Computed values

Formula	Space group	Theory	Result
monoclinic GaGeO3 (10-1)	No. 14	DFT-r2SCAN	surface energy σ 0.55 J/m^2
Pt(111)/rhombohedral trifluoride-type AlF3(11−20) interface	-	r2SCAN+rVV10	interface distance d_int 2.79 Å
YSi2(10-10) [P6/mmm]/TiN(100) [Fm-3m] stack	-	r2SCAN+rVV10	work of interfacial separation 1.21 J/m^2; smallest cross-interface atomic separation 1.90 Å; contact potential difference V_CPD 1.74 eV
monoclinic MgBe2Te3	No. 9	DFT-r2SCAN	incompressibility 50 GPa